Calculated properties

We ran DFT-PBEsol on hexagonal Zr₆MnIn₂ in No. 189 and found that its elastic constant C33 is 152.7 GPa, its elastic constant C44 is 40.79 GPa, its Poisson's ratio (Hill) is 0.327, its vL (polycrystal) is 4.643 km s⁻¹, its vt (polycrystal) is 2.352 km s⁻¹ and its Debye temperature from elastic constants is 285.2 K.
We ran DFT-PBEsol on BaAg2Al3 in P6/mmm and found that its elastic constant C33 is 141.0 GPa, its elastic constant C44 is 48.17 GPa, its unscreened plasma energy averaged over polarisation directions is 5.001 eV, its Drude plasma frequency for light polarized in the basal plane is 4.866 eV, its free-carrier plasma energy in the c direction is 5.261 eV and its ⟨ρλ⟩ (orientational average) is 15.62 10⁻¹⁶ Ω m².
We ran DFT-PBEsol on trigonal Hf₃C₂F in No. 164 and found that its elastic constant C33 is 179.3 GPa, its elastic constant C44 is 33.63 GPa, its Poisson's ratio (Hill) is 0.330, its vL (polycrystal) is 4.361 km s⁻¹, its vt (polycrystal) is 2.199 km s⁻¹ and its Debye temperature from elastic constants is 311.8 K.
When tetragonal RhPtCu₄ in No. 123 is calculated with DFT-PBEsol, the elastic constant C33 is 207.2 GPa, the elastic constant C44 is 124.0 GPa, the unscreened plasma energy averaged over polarisation directions is 5.727 eV, the Drude plasma frequency for light polarized in the basal plane is 6.320 eV, the free-carrier plasma energy in the c direction is 4.302 eV and the ⟨ρλ⟩ (orientational average) is 7.818 10⁻¹⁶ Ω m².
When Sc3Ni2Hg in P4/mmm is calculated with DFT-r2SCAN, the elastic constant C33 is 141.3 GPa, the elastic constant C44 is 52.54 GPa, the Poisson's ratio (Hill) is 0.311, the vL (polycrystal) is 4.767 km s⁻¹, the vt (polycrystal) is 2.495 km s⁻¹ and the Debye temperature from elastic constants is 320.2 K.
We ran rVV10 on W3SnS6Se2 in P3m1 and found that its elastic constant C33 is 55.28 GPa, its elastic constant C44 is 4.32 GPa and its Poisson's ratio (Hill) is 0.306.
We ran DFT-r2SCAN on tetragonal CaY₂InS in No. 123 and found that its elastic constant C33 is 130.5 GPa, its elastic constant C44 is 23.65 GPa, its Poisson's ratio (Hill) is 0.234, its vL (polycrystal) is 5.039 km s⁻¹, its vt (polycrystal) is 2.968 km s⁻¹ and its Debye temperature from elastic constants is 322.0 K.
When tetragonal LiO₄Cl in No. 121 is calculated with DFT (LDA), the elastic constant C33 is 33.50 GPa, the elastic constant C44 is 25.07 GPa, the Poisson's ratio (Hill) is 0.267, the vL (polycrystal) is 4.810 km s⁻¹, the vt (polycrystal) is 2.711 km s⁻¹ and the Debye temperature from elastic constants is 408.3 K.
When trigonal HfWGaC in No. 164 is calculated with DFT-PBEsol, the elastic constant C33 is 301.0 GPa, the elastic constant C44 is 146.2 GPa, the Poisson's ratio (Hill) is 0.240, the vL (polycrystal) is 5.148 km s⁻¹, the vt (polycrystal) is 3.012 km s⁻¹ and the Debye temperature from elastic constants is 408.8 K.
We ran DFT-r2SCAN on hexagonal ordered LaZnGe₀.₅Sn₀.₅ in No. 187 and found that its elastic constant C33 is 105.2 GPa, its elastic constant C44 is 51.17 GPa, its Poisson's ratio (Hill) is 0.214, its vL (polycrystal) is 4.547 km s⁻¹, its vt (polycrystal) is 2.742 km s⁻¹ and its Debye temperature from elastic constants is 309.5 K.
When trigonal Y₂Pt₃PdAl₂ in No. 156 is calculated with DFT-PBEsol, the elastic constant C33 is 189.2 GPa, the elastic constant C44 is 54.82 GPa, the Poisson's ratio (Hill) is 0.333, the vL (polycrystal) is 4.398 km s⁻¹, the vt (polycrystal) is 2.199 km s⁻¹ and the Debye temperature from elastic constants is 279.0 K.
We ran HISS on AgZnVO4 in I-4 and found that its elastic constant C33 is 84.22 GPa, its elastic constant C44 is 21.53 GPa, its Poisson's ratio (Hill) is 0.366, its vL (polycrystal) is 4.425 km s⁻¹, its vt (polycrystal) is 2.036 km s⁻¹ and its Debye temperature from elastic constants is 274.2 K.
When rhombohedral Nb₂V₃Fe in No. 166 is calculated with DFT-PBEsol, the elastic constant C33 is 322.4 GPa, the elastic constant C44 is 81.09 GPa, the Poisson's ratio (Hill) is 0.340, the vL (polycrystal) is 6.451 km s⁻¹, the vt (polycrystal) is 3.178 km s⁻¹ and the Debye temperature from elastic constants is 439.2 K.
When rhombohedral CaSiF₆ in No. 148 is calculated with DFT-PBEsol, the elastic constant C33 is 42.30 GPa, the elastic constant C44 is 25.81 GPa, the Poisson's ratio (Hill) is -0.050, the vL (polycrystal) is 3.568 km s⁻¹, the vt (polycrystal) is 2.582 km s⁻¹ and the Debye temperature from elastic constants is 340.9 K.
When tetragonal Mg₃AgCu₂ in No. 123 is calculated with DFT-PBEsol, the elastic constant C33 is 92.22 GPa, the elastic constant C44 is 65.83 GPa, the unscreened plasma energy averaged over polarisation directions is 8.150 eV, the Drude plasma frequency for light polarized in the basal plane is 8.216 eV, the free-carrier plasma energy in the c direction is 8.018 eV and the ⟨ρλ⟩ (orientational average) is 8.954 10⁻¹⁶ Ω m².
When trigonal Ca₂ScS₃ in No. 164 is calculated with DFT-PBEsol, the elastic constant C33 is 132.9 GPa, the elastic constant C44 is 64.78 GPa, the Poisson's ratio (Hill) is 0.222, the vL (polycrystal) is 6.892 km s⁻¹, the vt (polycrystal) is 4.121 km s⁻¹ and the Debye temperature from elastic constants is 498.7 K.
When FeMn4 in I4/m is calculated with DFT-r2SCAN (remark: not the ground state; doubtful), the elastic constant C33 is 424.2 GPa, the elastic constant C44 is 202.3 GPa, the Poisson's ratio (Hill) is 0.300, the vL (polycrystal) is 7.531 km s⁻¹, the vt (polycrystal) is 4.028 km s⁻¹ and the Debye temperature from elastic constants is 614.8 K.
We ran DFT-PBEsol on rhombohedral CGe₂Si₇ in No. 160 and found that its elastic constant C33 is 220.6 GPa, its elastic constant C44 is 55.23 GPa, its Poisson's ratio (Hill) is 0.251, its empirically estimated Vickers hardness is 8.589 GPa, its vL (polycrystal) is 7.350 km s⁻¹ and its vt (polycrystal) is 4.240 km s⁻¹.
When tetragonal Cs₅AuO₂S in No. 123 is calculated with DFT-PBEsol, the elastic constant C33 is 56.20 GPa, the elastic constant C44 is 4.67 GPa, the Poisson's ratio (Hill) is 0.342, the vL (polycrystal) is 2.639 km s⁻¹, the vt (polycrystal) is 1.295 km s⁻¹ and the Debye temperature from elastic constants is 131.7 K.
When tetragonal Zr₃AgZn₂ in No. 123 is calculated with DFT-HSE06, the elastic constant C33 is 136.0 GPa, the elastic constant C44 is 65.81 GPa, the Poisson's ratio (Hill) is 0.338, the vL (polycrystal) is 4.687 km s⁻¹, the vt (polycrystal) is 2.318 km s⁻¹ and the Debye temperature from elastic constants is 290.0 K.
We ran DFT-PBEsol on TaTiC in P31m and found that its elastic constant C33 is 368.8 GPa, its elastic constant C44 is 101.8 GPa, its Poisson's ratio (Hill) is 0.308, its vL (polycrystal) is 6.033 km s⁻¹, its vt (polycrystal) is 3.178 km s⁻¹ and its Debye temperature from elastic constants is 448.3 K.
When trigonal SrPbCu₂Sb₂ in No. 164 is calculated with DFT-HSE06, the elastic constant C33 is 63.26 GPa, the elastic constant C44 is 30.56 GPa, the Poisson's ratio (Hill) is 0.255, the vL (polycrystal) is 3.618 km s⁻¹, the vt (polycrystal) is 2.075 km s⁻¹ and the Debye temperature from elastic constants is 232.8 K.
We ran DFT-PBEsol on tetragonal CuAlSe₂ in No. 84 and found that its elastic constant C33 is 50.87 GPa, its elastic constant C44 is 2.53 GPa, its Poisson's ratio (Hill) is 0.302, its vL (polycrystal) is 2.311 km s⁻¹, its vt (polycrystal) is 1.232 km s⁻¹ and its Debye temperature from elastic constants is 140.5 K.
We ran DFT-HSE06 on CaYAu2Ge2 in P-3m1 and found that its elastic constant C33 is 68.24 GPa, its elastic constant C44 is 37.76 GPa, its Poisson's ratio (Hill) is 0.272, its vL (polycrystal) is 3.815 km s⁻¹, its vt (polycrystal) is 2.134 km s⁻¹ and its Debye temperature from elastic constants is 253.6 K.
We ran DFT-PBEsol on tetragonal Hf₂VAu in No. 123 and found that its elastic constant C33 is 157.2 GPa, its elastic constant C44 is 73.10 GPa, its unscreened plasma energy averaged over polarisation directions is 4.720 eV, its Drude plasma frequency for light polarized in the basal plane is 5.004 eV, its free-carrier plasma energy in the c direction is 4.093 eV and its ⟨ρλ⟩ (orientational average) is 8.784 10⁻¹⁶ Ω m².
We ran DFT-PBEsol on BaTa2S6 in P-31m and found that its elastic constant C33 is 32.58 GPa, its elastic constant C44 is 10.14 GPa, its Poisson's ratio (Hill) is 0.391, its vL (polycrystal) is 3.170 km s⁻¹, its vt (polycrystal) is 1.341 km s⁻¹ and its Debye temperature from elastic constants is 153.8 K.
We ran DFT-HSE06 on tetragonal ScZr₂ZnN in No. 123 and found that its elastic constant C33 is 256.5 GPa, its elastic constant C44 is 94.18 GPa, its Poisson's ratio (Hill) is 0.215, its vL (polycrystal) is 6.741 km s⁻¹, its vt (polycrystal) is 4.062 km s⁻¹ and its Debye temperature from elastic constants is 519.0 K.
We ran DFT-HSE06 on tetragonal ordered Ta₂Si₀.₂₅Ge₀.₇₅ in No. 89 and found that its elastic constant C33 is 306.9 GPa, its elastic constant C44 is 138.6 GPa, its Poisson's ratio (Hill) is 0.288, its vL (polycrystal) is 5.102 km s⁻¹, its vt (polycrystal) is 2.783 km s⁻¹ and its Debye temperature from elastic constants is 362.8 K.
We ran DFT-PBEsol on trigonal Nb₂VC₃ in No. 164 and found that its elastic constant C33 is 533.6 GPa, its elastic constant C44 is 242.3 GPa, its unscreened plasma energy averaged over polarisation directions is 5.608 eV, its Drude plasma frequency for light polarized in the basal plane is 5.616 eV, its free-carrier plasma energy in the c direction is 5.591 eV and its ⟨ρλ⟩ (orientational average) is 8.657 10⁻¹⁶ Ω m².
When tetragonal MoPt₃Zn₂ in No. 123 is calculated with DFT-PBEsol, the elastic constant C33 is 296.0 GPa, the elastic constant C44 is 98.36 GPa, the Poisson's ratio (Hill) is 0.313, the vL (polycrystal) is 4.754 km s⁻¹, the vt (polycrystal) is 2.481 km s⁻¹ and the Debye temperature from elastic constants is 340.4 K.
When rhombohedral ordered Sn₀.₅Ge₀.₅S₀.₅Te₀.₅ in No. 160 is calculated with DFT-PBEsol, the elastic constant C33 is 54.12 GPa, the elastic constant C44 is 38.89 GPa, the Poisson's ratio (Hill) is 0.235, the vL (polycrystal) is 3.802 km s⁻¹, the vt (polycrystal) is 2.237 km s⁻¹ and the Debye temperature from elastic constants is 252.5 K.
When tetragonal Na₂LiTaS₄ in No. 111 is calculated with DFT (LDA), the elastic constant C33 is 28.82 GPa, the elastic constant C44 is 1.71 GPa, the Poisson's ratio (Hill) is 0.324, the vL (polycrystal) is 2.733 km s⁻¹, the vt (polycrystal) is 1.394 km s⁻¹ and the Debye temperature from elastic constants is 144.5 K.